Computed values

Q: What does rVV10 give for C8H10N2Se6 (P1)?
A: The E_form is 0.2 eV atom⁻¹.

Task: estimate the PET-OMat-S (machine-learned potential) result for NiCd6 (R-3m).
Answer: E_form 0.1 eV atom⁻¹

Task: estimate the rMS-RPBEl result for Cu3AsS4 (Pc) (remark: doubtful: it includes the strain energy of another functional's geometry).
Answer: E_form 0.0 eV atom⁻¹
When Cu3AsS4 (enargite, Pmn21) is measured, the formation enthalpy is -179 kJ/mol (298.15 K).

Task: estimate the PET-OMat-S (machine-learned potential) result for CaSrZn2Sn2 (P-3m1).
Answer: E_form -0.5 eV atom⁻¹